Compound  Theory  Remark  log10 k_fwd (s⁻¹) at 200 °C  log10 k_fwd (s⁻¹) at 300 °C  log10 k_fwd (s⁻¹) at 400 °C  log10 of the reverse rate constant in s⁻¹ at 300 °C, per site at unit coverages
the reaction CH3* → CH2* + H* on Mo(321)  harmonic transition-state theory on rev-vdW-DF2  this method missed its lab check on barriers  6.5  7.5  8.3  5.8
CCCHCHO* → CHCHCC* + O* on Cu(111)  harmonic transition-state theory on rev-vdW-DF2  this method missed its lab check on barriers  -6.1  -2.9  -0.6  5.3